Calculated properties

We ran r2SCAN on SrVNO2 (Ima2) and found that its electron band mass is 0.87 m_e. When BaSrCa2Sn2 (Pmn21) is calculated with r2SCAN, the electron band mass is 0.25 m_e. We ran TM on Ag2AsOF5 (Imm2) and found that its electron band mass is 0.50 m_e. When SrZnO2 (Cmcm) is calculated with r2SCAN, the electron band mass is 0.33 m_e.